Computed values

formula, space group, case, theory, remark, result
Al₅W, "P6₃22, #182", "Oᵢ-V_Al, V_Al on Wyckoff 6g", DFT-r2SCAN, -, relaxation volume in a 216-site supercell 0.8 Å³; distance from the point-defect atom to the closest aluminum atom 1.81 Å; separation between the O defect and the vacancy center 1.68 Å
rutile GeO₂, -, "Si_Ge-V_O, lowest formation energy configuration for each q", DFT-HSE06, not checked against measurements, "Ω_rel at q = 0 -0.7 Å³; slope of the defect formation energy versus biaxial strain in the (001) plane (tensile positive) for charge state 0 -130 meV/%; strain derivative of the defect formation energy under uniaxial tension along [100], charge state 0 -36 meV/%"
GaN, -, "Cd_Ga-Fe_Ga, lowest formation energy configuration for each q", DFT-HSE06, not checked against measurements, "ΔV_rel (q = -1, EF = EV) 9.5 Å³; relaxation volume ΔV_rel of the -1 charge state, Fermi energy at the conduction band edge 3.4 Å³; change in formation energy per unit tensile biaxial strain in the (001) plane for charge state -1 with the Fermi level at the valence band maximum -170 meV/%; strain derivative of the defect formation energy for uniaxial stress along [100] (tensile strain positive), charge state -1, EF at the VBM, minimum over defect orientations -58 meV/%; max. dE_f/dε over orientations (uniaxial stress ∥ [100], tensile ε > 0, q = -1, EF = E_VBM) -56 meV/%"
B1 ZrN, -, "Pd_Zr-V_Zr, most stable configuration on the diffusion path", RPBE, a rival form or path lies close; not checked against measurements, trace of the relaxation volume tensor 1.1 Å³
GaSb, -, "Cr_Ga defect, lowest formation energy configuration for each q", DFT-HSE06, not checked against measurements, "ΔV_rel (q = -1, EF = EV) 3.8 Å³; relaxation volume ΔV_rel of the -1 charge state, Fermi energy at the conduction band edge -20.8 Å³; lower bound over defect orientations of the formation energy change per unit tensile biaxial strain in the (001) plane, charge -1, Fermi level at VBM -73 meV/%; (dE_f/dε_∥)_max over orientations, (001) biaxial strain, tension positive, q = -1, EF = E_VBM 15 meV/%; strain derivative of the defect formation energy for uniaxial stress along [110] (tensile strain positive), charge state -1, EF at the VBM, minimum over defect orientations -36 meV/%; max. dE_f/dε over orientations (uniaxial stress ∥ [110], tensile ε > 0, q = -1, EF = E_VBM) 7 meV/%"
4H-SiC, "P6₃mc, #186", "Ga_Si-Oᵢ, lowest formation energy configuration for each q", DFT-HSE06, not checked against measurements, "Ω_rel at q = 0 14.4 Å³; slope of the defect formation energy versus biaxial strain in the (001) plane (tensile positive) for charge state 0 -312 meV/%; strain sensitivity of the defect formation energy under [100] uniaxial tensile stress, signed minimum over orientations (q = 0) -149 meV/%; maximum ∂E_form/∂ε over orientations, uniaxial tension along [100] with lateral relaxation, charge state 0 -73 meV/%"
monoclinic HfO₂, -, "Si_Hf-W_Hf, lowest formation energy configuration for each q", DFT-r2SCAN, not checked against measurements, "ΔV_rel (q = +2, EF = EV) -7.0 Å³; relaxation volume ΔV_rel of the +2 charge state, Fermi energy at the conduction band edge -5.3 Å³; change in formation energy per unit tensile biaxial strain in the (001) plane for charge state +2 with the Fermi level at the valence band maximum 191 meV/%; formation energy change per unit tensile strain under [100] uniaxial stress, q = +2, EF at the valence band maximum 79 meV/%"
TaN, "P6̄2m, #189", "Brᵢ defect, lowest-energy site, Br kicks out N and occupies its site, Br coordinated by 5 Ta and 4 N, host N displaced off-lattice", DFT-r2SCAN, "rough, from a coarse k-mesh", trace of the relaxation volume tensor 21.5 Å³
MoSi2, I4/mmm, "interstitial P, most stable site, P next to 4 Si and 4 Mo", DFT-r2SCAN, "rough, from a coarse k-mesh", trace of the relaxation volume tensor 17.2 Å³
sinoite (Si₂N₂O), -, "C_N-V_O, lowest formation energy configuration for each q", DD-r2SCAN, not checked against measurements, "ΔV_rel (q = -1, EF = EV) -1.0 Å³; relaxation volume ΔV_rel of the -1 charge state, Fermi energy at the conduction band edge -11.1 Å³; change in formation energy per unit tensile biaxial strain in the (001) plane for charge state -1 with the Fermi level at the valence band maximum 122 meV/%; formation energy change per unit tensile strain under [100] uniaxial stress, q = -1, EF at the valence band maximum 132 meV/%"
Al₈Mo₃, "C2/m, #12", "Nᵢ-V_Al, V_Al(4i) whose nearest Al neighbor lies at 2.68 Å, β = 101°", DFT-r2SCAN, -, relaxation volume in a 220-site supercell -1.9 Å³; distance from the point-defect atom to the closest aluminum atom 1.91 Å; separation between the N defect and the vacancy center 1.95 Å
HfZrO4, Pc, "Ta on Hf's site next to a vacancy of Hf, an ordered alloy, in its lowest form at each charge", DD-r2SCAN, not checked against measurements, "ΔV_rel (q = -3, EF = EV) 4.6 Å³; relaxation volume ΔV_rel of the -3 charge state, Fermi energy at the conduction band edge -1.9 Å³; change in formation energy per unit tensile biaxial strain in the (001) plane for charge state -3 with the Fermi level at the valence band maximum -56 meV/%; formation energy change per unit tensile strain under [100] uniaxial stress, q = -3, EF at the valence band maximum 37 meV/%"
alpha-quartz SiO₂, -, "N_O-N_O, lowest formation energy configuration for each q", DD-r2SCAN, depends on the cell's size; not checked against measurements, "ΔV_rel (q = +1, EF = EV) -31.1 Å³; relaxation volume ΔV_rel of the +1 charge state, Fermi energy at the conduction band edge -10.5 Å³"
zinc-blende CdTe, F-43m, "Na on Cd's site, in its lowest form at each charge", DFT-r2SCAN, not checked against measurements, "ΔV_rel (q = -1, EF = EV) 7.1 Å³; relaxation volume ΔV_rel of the -1 charge state, Fermi energy at the conduction band edge -5.7 Å³; change in formation energy per unit tensile biaxial strain in the (001) plane for charge state -1 with the Fermi level at the valence band maximum -12 meV/%; formation energy change per unit tensile strain under [110] uniaxial stress, q = -1, EF at the valence band maximum -6 meV/%"
monoclinic ZrO₂, "P2₁/c, #14", "Nb_Zr-V_Zr, lowest formation energy configuration for each q", DFT-HSE06, not checked against measurements, "ΔV_rel (q = -4, EF = EV) 6.6 Å³; relaxation volume ΔV_rel of the -4 charge state, Fermi energy at the conduction band edge 8.9 Å³"
zinc-blende InP, F-43m, "Be on In's site next to Si on In's site, in its lowest form at each charge", DFT-r2SCAN, -, "Ω_rel at q = 0 -41.4 Å³; (dE_f/dε_∥)_min over orientations, (001) biaxial strain, tension positive, q = 0 157 meV/%; largest (most positive or least negative) strain derivative of the formation energy among defect orientations, (001) biaxial tension, q = 0 166 meV/%; strain sensitivity of the defect formation energy under [110] uniaxial tensile stress, signed minimum over orientations (q = 0) 76 meV/%; maximum ∂E_form/∂ε over orientations, uniaxial tension along [110] with lateral relaxation, charge state 0 82 meV/%"
cassiterite (SnO₂), -, "Pd_Sn defect, lowest formation energy configuration for each q", DD-r2SCAN, not checked against measurements, "ΔV_rel (q = +1, EF = EV) -3.7 Å³; relaxation volume ΔV_rel of the +1 charge state, Fermi energy at the conduction band edge 5.0 Å³"
zinc-blende ZnS, -, "Ni_Zn defect, lowest formation energy configuration for each q", DFT-HSE06, not checked against measurements, "Ω_rel at q = 0 -1.8 Å³; slope of the defect formation energy versus biaxial strain in the (001) plane (tensile positive) for charge state 0 7 meV/%; strain sensitivity of the defect formation energy under [110] uniaxial tensile stress, signed minimum over orientations (q = 0) -5 meV/%; maximum ∂E_form/∂ε over orientations, uniaxial tension along [110] with lateral relaxation, charge state 0 12 meV/%"
Al₂Y, "Fd3̄m, #227", Nᵢ-V_Al, DFT-r2SCAN, -, relaxation volume in a 192-site supercell 6.5 Å³; distance from the point-defect atom to the closest aluminum atom 1.86 Å; separation between the N defect and the vacancy center 3.03 Å; net atomic charge of the N defect atom from Bader analysis -2.28 e
BN, "F4̄3m, #216", "Kᵢ defect, most stable configuration on the diffusion path", DFT-PBEsol, a rival form or path lies close; not checked against measurements, "ΔV_rel (q = +1, EF = EV) 18.6 Å³; relaxation volume ΔV_rel of the +1 charge state, Fermi energy at the conduction band edge 19.1 Å³"
MgO, -, "F_O-Sc_Mg, lowest formation energy configuration for each q", DFT-HSE06, the spin is unsure; not checked against measurements, Ω_rel at q = 0 13.3 Å³
CuAu-I ordered In₀.₅Ga₀.₅As, -, "Hf_Ga defect, ordered alloy, lowest-energy configuration for each charge state", DFT-r2SCAN, not checked against measurements, "ΔV_rel (q = +1, EF = EV) 13.1 Å³; relaxation volume ΔV_rel of the +1 charge state, Fermi energy at the conduction band edge 28.5 Å³; change in formation energy per unit tensile biaxial strain in the (001) plane for charge state +1 with the Fermi level at the valence band maximum -105 meV/%; dE_f/dε under uniaxial stress ∥ [100] (tetragonal setting, tensile ε > 0, charge state +1, EF = E_VBM) -52 meV/%"
theta-Al₂O₃, -, "Ga_Al-N_O, lowest formation energy configuration for each q", DFT-r2SCAN, not checked against measurements, "ΔV_rel (q = +1, EF = EV) 6.0 Å³; relaxation volume ΔV_rel of the +1 charge state, Fermi energy at the conduction band edge 13.2 Å³; change in formation energy per unit tensile biaxial strain in the (001) plane for charge state +1 with the Fermi level at the valence band maximum -258 meV/%; formation energy change per unit tensile strain under [100] uniaxial stress, q = +1, EF at the valence band maximum -140 meV/%"
TiSi, "Pnma, #62", "V_Ti–S complex, S coordinated by 1 Si and 4 Ti, host Si displaced from the lattice sites", DFT-r2SCAN, "rough, from a coarse k-mesh", trace of the relaxation volume tensor 3.2 Å³